Within DFT-HSE06, InAuSb2 [Cmmm] (remark: doubtful: it includes the strain energy of another functional's geometry) is found to have a ΔH_f of -0.03 eV per atom. K2TiTeO6 [Fm-3m] was studied in DFT-HSE06, where its ΔH_f equals -1.96 eV per atom. Hf2PtAl3 [Cmmm] was studied in DFT-HSE06, where its ΔH_f equals -0.69 eV per atom. Within DFT-HSE06, Li2AuAs [P6_3/mmc] is found to have a ΔH_f of -0.63 eV per atom. tetragonal antiperovskite Li2HOCl was studied in rVV10, where its ΔH_f equals -1.81 eV per atom. Within DFT-HSE06, LiBaAs [P6_3/mmc] (remark: doubtful: it includes the strain energy of another functional's geometry) is found to have a ΔH_f of -1.14 eV per atom. NaTl2InBr4 [P2/m] was studied in DFT (LDA) (remark: doubtful: it includes the strain energy of another functional's geometry), where its ΔH_f equals -1.16 eV per atom. Within SevenNet-l3i5 (machine-learned potential), moly disilicide [P4/mmm] is found to have a ΔH_f of -0.26 eV per atom. Measurements on MoSi2 (tetragonal, I4/mmm) find a formation enthalpy of -131.9 kJ/mol. HfPb2GeO8 [Cmm2] was studied in DFT-r2SCAN, where its ΔH_f equals -1.82 eV per atom. Within DFT-r2SCAN, RbKNaSb [P6_3mc] is found to have a ΔH_f of -0.57 eV per atom. CoSnSi [F-43m] was studied in r²SCAN+rVV10, where its ΔH_f equals -0.03 eV per atom. Within DFT-HSE06, CuPt7Ge2 [Cm] is found to have a ΔH_f of -0.34 eV per atom. ordered Ba0.25Sr0.75O [Cmmm] was studied in TM, where its ΔH_f equals -2.77 eV per atom. YMoN3 [Cmcm] was studied in DFT-r2SCAN, where its ΔH_f equals -1.11 eV per atom. ordered ScZn0.25Cd0.75Sn [Imm2] was studied in DFT-r2SCAN (remark: doubtful: it relaxed to a cell whose proportions differ from the given one's by over 8%), where its ΔH_f equals -0.39 eV per atom. Mo2CuRh [Pmm2] was studied in RPA@r²SCAN (remark: doubtful: it includes the strain energy of another functional's geometry), where its ΔH_f equals 0.03 eV per atom. AgGaSTe [I2_12_12_1] was studied in DFT-r2SCAN, where its ΔH_f equals -0.45 eV per atom. ZrSc2Pt3Pd3In3 [Imm2] was studied in DFT-r2SCAN, where its ΔH_f equals -0.95 eV per atom. Within BEEF-vdW, VSeTe [C2/m] (remark: doubtful) is found to have a ΔH_f of -0.47 eV per atom. Ga2TeSSe [Cc] was studied in WC (remark: doubtful: it includes the strain energy of another functional's geometry), where its ΔH_f equals -0.48 eV per atom. Within DFT-r2SCAN, Be2PN3 [Cmc21] is found to have a ΔH_f of -1.22 eV per atom. Within DFT-PBEsol, MgCu3In2 [P-3m1] is found to have a ΔH_f of -0.01 eV per atom. Au2AlBSe4 [I-4] was studied in DFT-r2SCAN, where its ΔH_f equals -0.27 eV per atom. SrSbAsO6 [P312] was studied in SevenNet-0 (machine-learned potential), where its ΔH_f equals -1.86 eV per atom. Hf3FeRh2 [P4/mmm] was studied in DFT-HSE06 (remark: doubtful: the cell isn't fully relaxed), where its ΔH_f equals -0.70 eV per atom. Within DFT-HSE06, CoSbTe [P2_13] is found to have a ΔH_f of -0.19 eV per atom. BaZnInGa2 [Imm2] was studied in MACE-MPA-0 (machine-learned potential), where its ΔH_f equals -0.38 eV per atom. InHf2Ti [P4/mmm] was studied in DFT-HSE06, where its ΔH_f equals -0.13 eV per atom. Within optB86b-vdW, Ga6AlAsSb6 [Imm2] (remark: doubtful: it includes the strain energy of another functional's geometry) is found to have a ΔH_f of -0.15 eV per atom. Within MACE-MPA-0 (machine-learned potential), Ba2SrRuSe6 [R-3] is found to have a ΔH_f of -1.11 eV per atom. Within DFT-HSE06, AgZr2Al [P4/mmm] (remark: doubtful: it includes the strain energy of another functional's geometry) is found to have a ΔH_f of -0.27 eV per atom. Zn2LaSi2 [P4/mmm] was studied in SCAN+rVV10, where its ΔH_f equals -0.40 eV per atom.